Formula & Symmetry & Case & Theory & Remark & Ionization potential [eV] \\
\hline
KGdPdO3 & C2/m & (100) surface, 6.3 Å film & GGA-PBEsol & - & 3.22 \\
HfZr2S6 & R-3 & sheet, 1 layer & optB88-vdW & - & 6.72 \\
K2MnHgCl6 (potassium manganese mercury chloride) & P-1, #2 & (110) slab, 10.8 Å slab & GAM & not the ground state & 6.36 \\
ordered GeHf0.5Ti0.5O3 & R3m, #160 & (11-20) slab, 11.2 Å slab & HSE & - & 4.74 \\
BaH4O2Br2 & C2/c, #15 & (001) slab, 3.8 Å slab & HSE & - & 7.11 \\
Rb2RuCl5Br & I4mm, #107 & (100) slab, 10.6 Å slab & r²SCAN & - & 6.10 \\
Pb4SnSe2Te3 & Cm, #8 & (010) slab, 6.7 Å slab & r²SCAN & - & 4.64 \\
ordered BeHg0.5Zn0.5S2 & Cm, #8 & (010) slab, 3.7 Å slab & HSEsol & - & 7.16 \\
BaBiS2F & P4/nmm, #129 & (100) slab, 10.5 Å slab & GGA-PBEsol & - & 4.53 \\
ullmannite-type IrSbSe & P213 & (001) surface, 6.2 Å film & TASK & - & 4.82 \\
CsNa2TaS4 & I-42m & (100) surface, 7.2 Å film & r²SCAN & - & 6.05 \\
AuBiO2 (gold bismuth oxide) & P2_1/m, #11 & (010) slab, 10.9 Å slab & r2SCAN+D3(BJ) & - & 5.14 \\